Calculated properties

1. alpha-GaN, As-on-N substitution neighboring a Li-on-Ga substitution, charge -1, spin 1/2, about C3v symmetry, nucleus: Ga with 4 N at 1.90 to 1.97 Å and 1 Li at 2.64 Å, 4.64 Å from the atom with the most spin, mean of 3 alike: DD-PBE0 on HSE06 geometries (remark: the isotropic part lacks core polarization) A_iso(⁶⁹Ga) 1.20 MHz, b(⁶⁹Ga) (axial hf term, A∥ = a + 2b) 3.30 MHz